revPBE run on Ag2Te (space group F-43m), at 2 GPa finished: calculated band gap = 0.0 eV [experimental value: Ag2Te (P21/c) at ambient pressure: band gap 0.02 eV]